First-principles data

transition-state theory on r²SCAN+rVV10 predicts that the reaction PH3(g) → PH2* + H* (dissociative adsorption; PH2 goes to the In atom and H to the Sb atom) at two bonded surface atoms (bare In and bare Sb) on clean InSb(110) (1.80 nm² cell) (remark: this method missed its lab check on barriers) has a log10 of the reaction rate per free site in s⁻¹ from the gas at 1 Torr and 300 °C of -4.6, a log10 of the reaction rate per free site in s⁻¹ from the gas at 1 Torr and 400 °C of -3.5, a log10 of the reaction rate per free site in s⁻¹ from the gas at 1 Torr and 500 °C of -2.7, a log10(k/s⁻¹) from the adsorbed state at 300 °C of -0.1, a log10(k/s⁻¹) from the adsorbed state at 400 °C of 1.7 and a log10(k/s⁻¹) from the adsorbed state at 500 °C of 3.0. transition-state theory on r²SCAN+rVV10 gives the etch step (*C)3CF + HF(g) → (*C)2CF2 + *CH (HF breaking the C-C back bond) on F-saturated diamond(111) with every topmost C atom capped by one F (periodic slab with a lateral area of 0.88 nm²) (remark: this method missed its lab check on barriers) a log10 of the reaction rate per free site in s⁻¹ from the gas phase at 1 Torr and 25 °C of -162.3, a log10 of the reaction rate per free site in s⁻¹ from the gas phase at 1 Torr and 250 °C of -91.6, a log10 of the reaction rate per free site in s⁻¹ from the gas phase at 1 Torr and 600 °C of -54.0 and a log10(k/s⁻¹) for barrier crossing from the adsorbed state at 25 °C of -155.8. transition-state theory on HSE06-D3(BJ)//r²SCAN+rVV10 gives the reaction As(CH3)3(g) → As(CH3)2* + CH3* (dissociative adsorption; As(CH3)2 goes to the P atom and CH3 to the Ga atom) at two bonded surface atoms (bare Ga and bare P) on clean GaP(110) (1.25 nm² cell) (remark: r2SCAN+rVV10 missed its lab check on barriers; a higher saddle may lie on the way) a log10 of the reaction rate per free site (s⁻¹) from the gas phase at 1 Torr and 400 °C of -7.7, a log10 of the reaction rate per free site (s⁻¹) from the gas phase at 1 Torr and 550 °C of -6.0, a log10 of the reaction rate per free site (s⁻¹) from the gas phase at 1 Torr and 700 °C of -4.8, a log10(k/s⁻¹) from the adsorbed state at 400 °C of -6.6, a log10(k/s⁻¹) from the adsorbed state at 550 °C of -3.0 and a log10(k/s⁻¹) from the adsorbed state at 700 °C of -0.5. transition-state theory on RPBE//r²SCAN+rVV10 predicts that the reaction NH3 → NH2* + H* (dissociative adsorption) on unpassivated Cu(110) surface (1.08 nm² slab cell) (remark: r2SCAN+rVV10 missed its lab check on barriers) has a log10 of the reaction rate per free site in s⁻¹ from the gas at 1 Torr and 200 °C of -8.8, a log10 of the reaction rate per free site in s⁻¹ from the gas at 1 Torr and 300 °C of -6.8, a log10 of the reaction rate per free site in s⁻¹ from the gas at 1 Torr and 400 °C of -5.3, a log10(k/s⁻¹) from the adsorbed state at 100 °C of -6.9, a log10(k/s⁻¹) from the adsorbed state at 200 °C of -2.9 and a log10(k/s⁻¹) from the adsorbed state at 300 °C of -0.3. transition-state theory on HSE06-D3(BJ)//r²SCAN+rVV10 predicts that the etch step (*N)SiF3 + CH3F(g) → *N(CH3) + SiF4(g) (CH3F breaking the last Si-N back bond; once the site has reacted with 2 HF) on a-Si₃N₄ (4.3 F nm⁻², 4.3 NH nm⁻²) (at the silicon atom originally bound to fluorine at 1.57, 1.58 and 1.58 Å and to nitrogen at 1.67 Å, with the 1.67 Å bond being cleaved, 1.16 nm² slab model) (remark: r2SCAN+rVV10 missed its lab check on barriers; its edge-sharing tetrahedra may be unusually reactive; one patch of a glass that a learned potential made; one site of one small amorphous model; the surface is metastable, as it has a lower form) has a log10 of the reaction rate per free site in s⁻¹ from the gas phase at 1 Torr and 25 °C of -42.6, a log10 of the reaction rate per free site in s⁻¹ from the gas phase at 1 Torr and 250 °C of -23.8, a log10 of the reaction rate per free site in s⁻¹ from the gas phase at 1 Torr and 600 °C of -13.5, a log10(k/s⁻¹) for barrier crossing from the adsorbed state at 25 °C of -38.6, a log10(k/s⁻¹) for barrier crossing from the adsorbed state at 250 °C of -17.5 and a log10(k/s⁻¹) for barrier crossing from the adsorbed state at 600 °C of -6.2. transition-state theory on rev-vdW-DF2//r²SCAN+rVV10 gives the reaction N2H4(g) + C2H5* → N2H3* + C2H6(g) (exchange with a surface group; the molecule's H atom bonds to the surface group's C atom, and the rest of the molecule stays on the surface) at a surface Al atom on otherwise H-covered AlN(0001) (H on three top atoms in four, a neighbouring Al bears H, 1.00 nm² cell) (remark: not checked against measurements; the surface rearranged as it relaxed) a log10 of the reaction rate per free site (s⁻¹) from the gas phase at 1 Torr and 1100 °C of 4.7, a log10 of the reaction rate per free site (s⁻¹) from the gas phase at 1 Torr and 1350 °C of 4.3, a log10 of the reaction rate per free site (s⁻¹) from the gas phase at 1 Torr and 1600 °C of 4.0, a log10(k/s⁻¹) from the adsorbed state at 1100 °C of 7.7, a log10(k/s⁻¹) from the adsorbed state at 1350 °C of 8.5 and a log10(k/s⁻¹) from the adsorbed state at 1600 °C of 9.0. transition-state theory on RPBE//r²SCAN+rVV10 gives the etch step (*NH)2(*O)SiF + H2O(g) → (*NH)2SiF(OH) + *OH (H2O breaking the Si-O back bond) on amorphous Si₂N₂O with NH₂, OH and NH surface densities of 1.7, 3.4 and 3.4 nm⁻², respectively (at the Si initially coordinated to one F (1.59 Å), one O (1.64 Å) and two N (1.69, 1.71 Å), cleavage of its 1.64 Å bond, 1.18 nm² surface cell) (remark: r2SCAN+rVV10 missed its lab check on barriers; a lower path may exist; its edge-sharing tetrahedra may be unusually reactive; one patch of a glass that a learned potential made; one site of one small amorphous model; the surface is metastable, as it has a lower form) a log10 of the reaction rate per free site in s⁻¹ from the gas phase at 1 Torr and 25 °C of -28.9, a log10 of the reaction rate per free site in s⁻¹ from the gas phase at 1 Torr and 250 °C of -15.6 and a log10 of the reaction rate per free site in s⁻¹ from the gas phase at 1 Torr and 600 °C of -8.4. transition-state theory on RPBE//r²SCAN+rVV10 predicts that the ligand transfer F* + B(CH3)3 → CH3* + BF(CH3)2, which hands CH3 to a top Hf atom (originally bonded to 5 F and 1 O) on amorphous HfO2 with 6.7 F per nm² (1.19 nm² cell) (remark: r2SCAN+rVV10 missed its lab check on barriers; a lower path may exist; one patch of a glass that a learned potential made; the surface is metastable, as it has a lower form) has a log10 of the reaction rate per free site (s⁻¹) from the gas at 1 Torr and 150 °C of -14.7, a log10 of the reaction rate per free site (s⁻¹) from the gas at 1 Torr and 250 °C of -11.9 and a log10 of the reaction rate per free site (s⁻¹) from the gas at 1 Torr and 350 °C of -10.0. transition-state theory on HSE06-D3(BJ)//r²SCAN+rVV10 gives the etch step (*Ge)2(*SiH)Ge• + CF4(g) → (*Ge)2(*SiH)GeF + CF3(g) (the dangling bond taking F from CF4) on Si₀.₅Ge₀.₅(100)(2×1) with two H per dimer (one on each atom) (periodic slab with a lateral area of 1.22 nm²) (remark: this method missed its lab check on barriers; one random arrangement of the alloy; semilocal DFT tends to lower or remove radicals' barriers) a log10 of the reaction rate per free site in s⁻¹ from the gas phase at 1 Torr and 25 °C of -24.1, a log10 of the reaction rate per free site in s⁻¹ from the gas phase at 1 Torr and 250 °C of -12.2, a log10 of the reaction rate per free site in s⁻¹ from the gas phase at 1 Torr and 600 °C of -5.6 and a log10(k/s⁻¹) for barrier crossing from the adsorbed state at 25 °C of -16.0. transition-state theory on rev-vdW-DF2//r²SCAN+rVV10 gives the reaction CH3(g) + H* → CH4(g) (abstraction by a radical) at a surface Ge atom on Ge(001) surface with a 2×1 surface unit cell and H termination (2.56 nm² slab cell) (remark: r2SCAN+rVV10 missed its lab check on barriers) a log10 of the reaction rate per free site in s⁻¹ from the gas at 1 Torr and 300 °C of 4.9, a log10 of the reaction rate per free site in s⁻¹ from the gas at 1 Torr and 400 °C of 4.8 and a log10 of the reaction rate per free site in s⁻¹ from the gas at 1 Torr and 500 °C of 4.7. transition-state theory on HSE06-D3(BJ)//r²SCAN+rVV10 predicts that the etch step Br2(g) → Br (on 1 O) + Br (on 1 W) (Br2 breaking its Br-Br bond) on adsorbate-free m-WO₃(001) (lateral cell area of 1.08 nm²) (remark: not checked against measurements) has a log10 of the reaction rate per free site (s⁻¹) from the gas at 1 Torr and 25 °C of -22.4, a log10 of the reaction rate per free site (s⁻¹) from the gas at 1 Torr and 250 °C of -12.2, a log10 of the reaction rate per free site (s⁻¹) from the gas at 1 Torr and 600 °C of -6.6, a log10(k/s⁻¹) from the adsorbed state at 25 °C of -21.6, a log10(k/s⁻¹) from the adsorbed state at 250 °C of -7.3 and a log10(k/s⁻¹) from the adsorbed state at 600 °C of 0.3. transition-state theory on HSE06-D3(BJ)//r²SCAN+rVV10 with a ωB97M-V cluster correction predicts that the reaction O-WF5* + glycol → O-WF4(OCH2CH2OH)* + HF (co-reactant's ligand exchange; following O-H* + WF6 → O-WF5* + HF; the grafted W is bonded to one O of the surface) on α-cristobalite SiO₂(101) slab with 4.9 single Si–OH groups per square nanometer of surface (periodic cell with a 1.63 nm² cross section) (remark: r2SCAN+rVV10 missed its lab check on barriers) has a log10 of the reaction rate per free site (s⁻¹) from the gas phase at 1 Torr and 200 °C of -0.3, a log10 of the reaction rate per free site (s⁻¹) from the gas phase at 1 Torr and 300 °C of -0.7, a log10 of the reaction rate per free site (s⁻¹) from the gas phase at 1 Torr and 400 °C of -0.9, a log10(k/s⁻¹) from the adsorbed state at 100 °C of -0.6, a log10(k/s⁻¹) from the adsorbed state at 200 °C of 1.7 and a log10(k/s⁻¹) from the adsorbed state at 300 °C of 3.2. transition-state theory on rev-vdW-DF2//r²SCAN+rVV10 gives the reaction O-H* + AlMe3 → O-AlMe2* + CH4 (first ligand exchange) on OH- and H-covered GaAs(110), each outermost Ga bearing one OH and each outermost As one H (1.35 nm² slab cell) (remark: r2SCAN+rVV10 missed its lab check on barriers) a log10 of the reaction rate per free site in s⁻¹ from the gas at 1 Torr and 300 °C of 4.3, a log10 of the reaction rate per free site in s⁻¹ from the gas at 1 Torr and 400 °C of 3.5, a log10(k/s⁻¹) from the adsorbed state at 100 °C of 4.2, a log10(k/s⁻¹) from the adsorbed state at 200 °C of 6.1, a log10(k/s⁻¹) from the adsorbed state at 300 °C of 7.4 and a log10(k/s⁻¹) from the adsorbed state at 400 °C of 8.2. transition-state theory on ωB97M-V//r²SCAN+rVV10 with a CCSD(T) cluster correction predicts that the reaction H(g) + CH3* → CH4(g) (abstraction by a radical) at a surface Si atom at a step's edge on 4H-SiC(000-1) with bilayer-height steps and H termination away from the reaction site (neighbouring Si capped by H, 2.62 nm² simulation cell) (remark: r2SCAN+rVV10 missed its lab check on barriers) has a log10 of the reaction rate per free site in s⁻¹ from the gas at 1 Torr and 1100 °C of 1.5, a log10 of the reaction rate per free site in s⁻¹ from the gas at 1 Torr and 1350 °C of 2.2 and a log10 of the reaction rate per free site in s⁻¹ from the gas at 1 Torr and 1600 °C of 2.6. transition-state theory on rev-vdW-DF2//r²SCAN+rVV10 gives the reaction AsH3(g) → AsH2* + H* (dissociative adsorption; AsH2 goes to the Ga atom and H to the P atom) at two bonded surface atoms (bare Ga and bare P) on clean GaAs(110) (1.35 nm² cell) (remark: r2SCAN+rVV10 missed its lab check on barriers; the saddle may be that of another motion) a log10 of the reaction rate per free site in s⁻¹ from the gas at 1 Torr and 400 °C of -0.6, a log10 of the reaction rate per free site in s⁻¹ from the gas at 1 Torr and 550 °C of -0.1, a log10 of the reaction rate per free site in s⁻¹ from the gas at 1 Torr and 700 °C of 0.2, a decadic logarithm of the kinetic constant in 1/s for an intermediate crossing the barrier at 400 °C of 5.2, a decadic logarithm of the kinetic constant in 1/s for an intermediate crossing the barrier at 550 °C of 6.5 and a decadic logarithm of the kinetic constant in 1/s for an intermediate crossing the barrier at 700 °C of 7.3. transition-state theory on RPBE//r²SCAN+rVV10 gives the etch step (*Si)(*SiH)2Si• + CF4(g) → (*Si)(*SiH)2SiF + CF3(g) (the dangling bond taking F from CF4) on slab of Si(110) whose top-layer atoms are each capped with one H (periodic slab with a lateral area of 1.25 nm²) (remark: r2SCAN+rVV10 missed its lab check on barriers; semilocal DFT tends to lower or remove radicals' barriers) a log10 of the reaction rate per free site in s⁻¹ from the gas phase at 1 Torr and 25 °C of -18.2, a log10 of the reaction rate per free site in s⁻¹ from the gas phase at 1 Torr and 250 °C of -8.9 and a log10 of the reaction rate per free site in s⁻¹ from the gas phase at 1 Torr and 600 °C of -3.7. transition-state theory on ωB97M-V//r²SCAN+rVV10 predicts that the reaction NH3(g) + C2H5* → NH2* + C2H6(g) (exchange with a surface group; the molecule's H atom bonds to the surface group's C atom, and the rest of the molecule stays on the surface) at a surface Ga atom on otherwise clean GaN(11-20) surface (neighbouring N capped by H, 1.14 nm² simulation cell) (remark: not checked against measurements; the barrier may be largely the molecule's release from another site; the products lie above the transition state) has a log10 of the reaction rate per free site in s⁻¹ from the gas at 1 Torr and 700 °C of 0.9, a log10 of the reaction rate per free site in s⁻¹ from the gas at 1 Torr and 900 °C of 1.2, a log10 of the reaction rate per free site in s⁻¹ from the gas at 1 Torr and 1100 °C of 1.5 and a log10(k/s⁻¹) from the adsorbed state at 700 °C of 2.7. transition-state theory on r²SCAN+rVV10 gives the reaction H2O(g) → OH* + H* (dissociative adsorption; OH goes to the In atom and H to the As atom) at two bonded surface atoms (bare In and bare As) on bare InAs(110) (1.57 nm² slab cell) (remark: this method missed its lab check on barriers) a log10 of the reaction rate per free site in s⁻¹ from the gas at 1 Torr and 400 °C of -1.9, a log10 of the reaction rate per free site in s⁻¹ from the gas at 1 Torr and 550 °C of -1.0, a log10 of the reaction rate per free site in s⁻¹ from the gas at 1 Torr and 700 °C of -0.3, a log10(k/s⁻¹) from the adsorbed state at 400 °C of 2.2, a log10(k/s⁻¹) from the adsorbed state at 550 °C of 4.2 and a log10(k/s⁻¹) from the adsorbed state at 700 °C of 5.5. transition-state theory on r²SCAN+rVV10 gives the ligand transfer F* + SiHCl(CH3)2 → H* + SiFCl(CH3)2, which hands H to a top Mg atom (originally bonded to 5 F) on MgF₂(110) facet (lateral cell area of 1.58 nm²) (remark: this method missed its lab check on barriers; a lower path may exist; the barrier may be largely the molecule's release from another site; the products lie above the transition state) a log10 of the reaction rate per free site (s⁻¹) from the gas at 1 Torr and 150 °C of -7.5, a log10 of the reaction rate per free site (s⁻¹) from the gas at 1 Torr and 250 °C of -6.1, a log10 of the reaction rate per free site (s⁻¹) from the gas at 1 Torr and 350 °C of -5.0, a log10(k/s⁻¹) from the adsorbed state at 150 °C of -6.8, a log10(k/s⁻¹) from the adsorbed state at 250 °C of -3.2 and a log10(k/s⁻¹) from the adsorbed state at 350 °C of -0.8. transition-state theory on rev-vdW-DF2//r²SCAN+rVV10 gives the etch step *TiCl2 + HCl(g) → *TiCl2-Cl + H (on 1 O) (HCl splitting its H-Cl bond; once the site has reacted with 2 HCl) on clean (001) surface of anatase TiO₂ (lateral cell area of 1.28 nm²) (remark: not checked against measurements; the reference surface relaxed to a lower form; the surface is metastable, as it has a lower form) a log10 of the reaction rate per free site (s⁻¹) from the gas at 1 Torr and 250 °C of 4.2 and a log10 of the reaction rate per free site (s⁻¹) from the gas at 1 Torr and 600 °C of 3.6. transition-state theory on HSE06-D3(BJ)//r²SCAN+rVV10 gives the reaction OH* + NH3 → NH2* + H2O (surface group's replacement) on (010)-oriented β-Ga₂O₃ with a hydroxylated surface, 5.8 terminal and 5.8 bridge-bonded OH per nm² (1.37 nm² slab cell) (remark: not checked against measurements; the barrier may be largely the molecule's release from another site; the products lie above the transition state) a log10 of the reaction rate per free site in s⁻¹ from the gas at 1 Torr and 200 °C of 2.4, a log10 of the reaction rate per free site in s⁻¹ from the gas at 1 Torr and 300 °C of 2.4, a log10 of the reaction rate per free site in s⁻¹ from the gas at 1 Torr and 400 °C of 2.4, a log10(k/s⁻¹) from the adsorbed state at 100 °C of 0.3, a log10(k/s⁻¹) from the adsorbed state at 200 °C of 3.0 and a log10(k/s⁻¹) from the adsorbed state at 300 °C of 4.7. transition-state theory on r²SCAN+rVV10 gives the ligand transfer F* + SiCl2(CH3)2 → Cl* + SiFCl(CH3)2, which hands Cl to a top Ga atom (originally bonded to 5 F) on amorphous GaF3 (1.39 nm² cell) (remark: this method missed its lab check on barriers; one site of one small amorphous model) a log10 of the reaction rate per free site (s⁻¹) from the gas at 1 Torr and 150 °C of 3.2, a log10 of the reaction rate per free site (s⁻¹) from the gas at 1 Torr and 250 °C of 2.6, a log10 of the reaction rate per free site (s⁻¹) from the gas at 1 Torr and 350 °C of 2.3, a log10(k/s⁻¹) from the adsorbed state at 150 °C of 8.3, a log10(k/s⁻¹) from the adsorbed state at 250 °C of 9.1 and a log10(k/s⁻¹) from the adsorbed state at 350 °C of 9.6. transition-state theory on rev-vdW-DF2//r²SCAN+rVV10 gives the ligand transfer F* + GeCl4 → Cl* + GeFCl3, which hands Cl to a top Zn atom (originally bonded to 5 F) on ZnF₂(110) facet (lateral cell area of 1.65 nm²) (remark: r2SCAN+rVV10 missed its lab check on barriers; the products lie above the transition state) a log10 of the reaction rate per free site (s⁻¹) from the gas at 1 Torr and 150 °C of 1.1, a log10 of the reaction rate per free site (s⁻¹) from the gas at 1 Torr and 250 °C of 1.0, a log10 of the reaction rate per free site (s⁻¹) from the gas at 1 Torr and 350 °C of 1.0, a log10(k/s⁻¹) from the adsorbed state at 150 °C of 5.7, a log10(k/s⁻¹) from the adsorbed state at 250 °C of 6.9 and a log10(k/s⁻¹) from the adsorbed state at 350 °C of 7.7. transition-state theory on rev-vdW-DF2//r²SCAN+rVV10 gives the etch step CHF3(g) → CHF2 (on 3 Ti) + F (on 3 Ti) (CHF3 breaking its C-F bond) on Ti-terminated TiN(111) slab, bare (lateral cell area of 0.93 nm²) (remark: not checked against measurements; its electronic state is in doubt; r2SCAN+rVV10's magnetism here may be an artefact) a log10 of the reaction rate per free site (s⁻¹) from the gas at 1 Torr and 25 °C of -1.0, a log10 of the reaction rate per free site (s⁻¹) from the gas at 1 Torr and 250 °C of 0.6, a log10 of the reaction rate per free site (s⁻¹) from the gas at 1 Torr and 600 °C of 1.8, a log10(k/s⁻¹) from the adsorbed state at 25 °C of 7.2 and a log10(k/s⁻¹) from the adsorbed state at 250 °C of 9.6. transition-state theory on HSE06-D3(BJ)//r²SCAN+rVV10 gives the reaction O-H* + SiH3Cl → O-SiH3* + HCl (first ligand exchange) on α-Al₂O₃(0001) bearing 15.3 bridging OH per nm² (hydroxylated) (periodic cell with a 1.37 nm² cross section) (remark: r2SCAN+rVV10 missed its lab check on barriers) a log10 of the reaction rate per free site (s⁻¹) from the gas phase at 1 Torr and 100 °C of -1.2, a log10 of the reaction rate per free site (s⁻¹) from the gas phase at 1 Torr and 200 °C of -0.7, a log10 of the reaction rate per free site (s⁻¹) from the gas phase at 1 Torr and 300 °C of -0.3, a log10 of the reaction rate per free site (s⁻¹) from the gas phase at 1 Torr and 400 °C of -0.1, a log10(k/s⁻¹) from the adsorbed state at 100 °C of 3.1 and a log10(k/s⁻¹) from the adsorbed state at 200 °C of 4.9. transition-state theory on r²SCAN+rVV10 predicts that the ligand transfer F* + MoO2Cl2 → Cl* + MoO2FCl, which hands Cl to a top Zn atom (originally bonded to 4 F and 1 O) on fluorinated wurtzite ZnO(10-10), with 11.9 F per nm² (1.34 nm² cell) (remark: this method missed its lab check on barriers; a lower path may exist; other bonds change too; the surface is metastable, as it has a lower form) has a log10 of the reaction rate per free site (s⁻¹) from the gas at 1 Torr and 350 °C of 4.0, a log10(k/s⁻¹) from the adsorbed state at 150 °C of 8.2, a log10(k/s⁻¹) from the adsorbed state at 250 °C of 9.1 and a log10(k/s⁻¹) from the adsorbed state at 350 °C of 9.8. transition-state theory on rev-vdW-DF2//r²SCAN+rVV10 gives the ligand transfer F* + BBr3 → Br* + BFBr2, which hands Br to a top Al atom (originally bonded to 6 F) on α-AlF₃(01-12) at its sixfold-coordinated site (lateral cell area of 1.92 nm²) (remark: r2SCAN+rVV10 missed its lab check on barriers; the products lie above the transition state) a log10 of the reaction rate per free site (s⁻¹) from the gas at 1 Torr and 150 °C of 2.8, a log10 of the reaction rate per free site (s⁻¹) from the gas at 1 Torr and 250 °C of 2.3, a log10 of the reaction rate per free site (s⁻¹) from the gas at 1 Torr and 350 °C of 2.1, a log10(k/s⁻¹) from the adsorbed state at 150 °C of 6.4, a log10(k/s⁻¹) from the adsorbed state at 250 °C of 7.7 and a log10(k/s⁻¹) from the adsorbed state at 350 °C of 8.6. transition-state theory on HSE06-D3(BJ)//r²SCAN+rVV10 gives the reaction O-SnI3* + H2O → O-SnI2(OH)* + HI (co-reactant's ligand exchange; following O-H* + SnI4 → O-SnI3* + HI; the grafted Sn is bonded to one O and one OH of the surface) on bixbyite In₂O₃(111) with a bridging hydroxyl coverage of 3.4 OH/nm² (1.78 nm² slab cell) (remark: r2SCAN+rVV10 missed its lab check on barriers; a higher saddle may lie on the way; a lower path may exist; the barrier may be largely the molecule's release from another site; the products lie above the transition state) a log10 of the reaction rate per free site in s⁻¹ from the gas at 1 Torr and 200 °C of -3.3, a log10 of the reaction rate per free site in s⁻¹ from the gas at 1 Torr and 300 °C of -2.3, a log10 of the reaction rate per free site in s⁻¹ from the gas at 1 Torr and 400 °C of -1.5, a log10(k/s⁻¹) from the adsorbed state at 100 °C of -6.9, a log10(k/s⁻¹) from the adsorbed state at 200 °C of -2.6 and a log10(k/s⁻¹) from the adsorbed state at 300 °C of 0.2. transition-state theory on rev-vdW-DF2//r²SCAN+rVV10 gives the reaction GaCl3(g) + H* → GaCl2* + HCl(g) (exchange with a surface group; the molecule's Cl atom bonds to the surface group's H atom, and the rest of the molecule stays on the surface) at a surface P atom on H-covered InP(001)-2×2 (one hydrogen atom per dimer, 1.39 nm² surface cell) (remark: not checked against measurements; the products lie above the transition state; the saddle may be that of another motion) a log10 of the reaction rate per free site in s⁻¹ from the gas at 1 Torr and 550 °C of 2.1, a log10 of the reaction rate per free site in s⁻¹ from the gas at 1 Torr and 700 °C of 2.2, a log10(k/s⁻¹) from the adsorbed state at 400 °C of 1.2, a log10(k/s⁻¹) from the adsorbed state at 550 °C of 3.5 and a log10(k/s⁻¹) from the adsorbed state at 700 °C of 5.0.